First-principles data

formula & symmetry & case & theory & remark & result \\
\hline
CoCl2(10-14) with one added CoCl2 unit & - & reaction CoBr2* → CoBr2(g) at the added Co atom (originally bonded to 4 Cl), 1.49 nm² cell & RPBE//r²SCAN+rVV10 & not checked against measurements; its electronic state is in doubt & desorption energy of the etch product 0.35 eV \\
reaction Rh(EtCp)(chd)* → Rh(EtCp)* + chd* on Rh(211) precovered with 7.9 O per nm² & - & 1.78 nm² cell, chd: 1,3-cyclohexadiene & RPBE//rev-vdW-DF2 & the layer rearranges into a higher form than its reference, and a lower one may exist; an adsorbate's ring lies on the surface, and has nearly left its metal; the reactant is unbound in this method, so this means little & activation barrier from the adsorbed reactant 0.07 eV \\
Ru on the Cu site at the CSL interface between Al-terminated θ-CuAl2(001) and O-terminated α-quartz SiO2(0001) & - & one solute atom per 1.08 nm², matched at 3:5 surface cells, rotated by 15°, SiO2 strained by 3.5% and -0.4% & r²SCAN & not checked against measurements; an idealized interface, with no sites tried inside the SiO2; the partner has distorted & segregation energy from a substitutional site in bulk CuAl2 (negative if bound) (most stable site) -0.79 eV \\
Th diffusion along the coincidence interface of Ir(111) with Si-terminated 3C-SiC(111) & - & matched at 4:3 surface cells, rotated by 30°, SiC strained by 1.9% and 1.9% & RPBE & the same calculation in r2SCAN missed its lab check; an idealized interface & segregation energy from its most stable site in bulk Ir (negative if bound) -1.65 eV \\
tetragonal TiSrO3 & I4/mcm & substitutional Tc impurity at the Ti site (TcTi), charge +1, spin 1, about C1 symmetry, nucleus: Tc with 6 O at 1.89 to 2.01 Å, part of the defect and with the most spin & HSE & transition-metal guests' couplings missed their lab check; some of the distortion may be the host's own; the orbital term is left out, and may be large & principal ⁹⁹Tc hyperfine value (smallest in size) -198 MHz; principal ⁹⁹Tc hyperfine value (middle in size) -396 MHz; principal ⁹⁹Tc hyperfine value (largest in size) -396 MHz; core-polarization part of the isotropic ⁹⁹Tc hyperfine coupling -77.1 MHz \\
amorphous In-Ga oxide (In:Ga = 1:1) & - & O atom (neighbours Ga at 1.96 Å (which has 4 O), Ga at 2.00 Å (4 O), In at 2.15 Å (5 O), In at 2.23 Å (6 O); 2.98 Å from the defect) at an O vacancy (charge +2; the missing O was bonded to 1 In and 2 Ga; nearest metals In at 2.2 Å, Ga at 2.4 Å, Ga at 2.8 Å, In at 2.9 Å and In at 3.4 Å) & LAK on r²SCAN geometries & such values missed their lab check; a learned potential made the glass; includes a lasting rearrangement of the glass & quadrupole coupling C_Q of ¹⁷O 1.79 MHz; field-gradient asymmetry η 0.55 \\
gas-phase ligand exchange Ir(acac)3 + BH3 → IrH(acac)2 + BH2OC(CH3)(CHC(CH3)(O)) & - & acac: acetylacetonate & PBE0-D3(BJ)//ωB97X-D3(BJ) & not checked against measurements & reaction enthalpy at 298 K -110.5 kJ/mol \\
(0001) face of beta-Si3N4 carrying 6.0 OH sites and 6.0 NH sites per nm² & - & band of the N-H stretch of weakly hydrogen-bonded NH bonded to two Si (one mode per cell) at the reacting site after the step O-H* + SiMe3(NMe2) → O-SiMe3* + HNMe2, 1.5 nm² cell & rev-vdW-DF2 & not checked against measurements; the product may have lower forms & infrared intensity (per cell, field normal to the surface) 24 km/mol \\
a-In–Ga–Zn–O with cation ratio In:Ga:Zn = 2:1:2 & - & Ga atom (bonded to 5 O; 3.99 Å from the defect) at interstitial H (charge +1; as a hydroxyl; nearest metals Zn at 2.4 Å, Zn at 2.4 Å, In at 2.5 Å, In at 2.6 Å and Ga at 2.7 Å) & LAK on r²SCAN geometries & such values missed their lab check; a learned potential made the glass; the sign means little, as η is near 1 & quadrupole coupling C_Q of ⁷¹Ga -22.3 MHz \\
Cl transfer to the surface (SiH2Cl2* → SiH2Cl* + Cl*) on the Si-terminated TaSi2(10-12) slab with a preadsorbed Ta layer of 17.7 atoms nm⁻² & - & 1.53 nm² cell & harmonic transition-state theory on optB88-vdW//rev-vdW-DF2 & the same calculation in rev-vdW-DF2 missed its lab check on clean surfaces' barriers; the surface itself rearranges; an adsorbed state may be short-lived; it may split as it lands; the layer has a lower arrangement that the search missed; further bonds break past the saddle & log10 of the forward rate constant in s⁻¹ (200 °C) 12.7; log10 of the forward rate constant in s⁻¹ (300 °C) 12.7; log10 of the forward rate constant in s⁻¹ (400 °C) 12.7 \\
the reaction AlH(iPr-amd)* → AlH* + iPr-amd* on Co(0001) & - & iPr-amd: N,N'-diisopropylacetamidinate & rev-vdW-DF2 & this method missed its lab check & activation barrier from the adsorbed reactant 0.54 eV \\
Si(111), with one OH on each top Si atom & - & ordered monolayer of the aminosilane C22H49NSi (O-H* + R-SiMe2(NMe2) → O-SiMe2R* + HNMe2, R = octadecyl) & rev-vdW-DF2 & this kind of calculation missed its lab check & packing density with the lowest energy per molecule (out of 2.23, 2.61 and 3.13) 2.61 molecules/nm² \\
beta-Ga2O3 & C2/m & Li-Si pair (LiGa–SiGa), charge 0, spin 1/2, on the Ga site with 4 O at a mean 1.84 Å and the Ga site with 4 O at a mean 1.84 Å, about C1 symmetry, nucleus: Ga with 4 O at 1.83 to 1.87 Å, 3.34 Å from the atom with the most spin & PBEsol on HSE06 geometries & the isotropic part lacks core polarization & isotropic ⁶⁹Ga hyperfine coupling a -20.6 MHz; axial ⁶⁹Ga hyperfine coupling b (A∥ = a + 2b) 0.65 MHz \\
TaC & Fm-3m & free-standing (111) nanofilm (thickness 2.97 nm), 23 atomic layers, both faces Ta-terminated & RPBE on rescaled r²SCAN geometries & not checked against measurements & excess energy over the bulk crystal (0 K, surplus atoms referred to Ta metal) 0.082 eV/atom; excess energy per nominal surface area (0 K, surplus atoms referred to Ta metal) 1.73 J/m² \\
outward migration of atomic nitrogen at the aluminum-terminated (100) surface of RuAl & - & the most weakly bound atom of an adsorbed layer of 5.6 N atoms/nm² (4 per cell), with the others left on the surface, from its most stable site up to 2.15 Å deep to that on the surface & rev-vdW-DF2 & not checked against measurements; metastable, as a structure with another adatom moved lies lower; the saddle leads to a state with another adatom moved; not the effective barrier, as the route passes a lower minimum that would trap the atom & energy of the saddle point relative to the starting site (without zero-point energy) 0.30 eV \\
bare rutile SnO2(110) & - & ordered monolayer of the phosphonic acid C11H25O3P (R-PO(OH)2 → RPO3H* + H*, R = undecyl, H* on a surface anion), 2.33 molecules per nm², 1 per cell & optB88-vdW on rev-vdW-DF2 geometries & this kind of calculation missed its lab check; sensitive to the slab's thickness; such changes were mostly too negative; protons moved, so the layer isn't quite the equation's product & change in work function on coating (the step in the vacuum level, with no band bending) -1.20 eV \\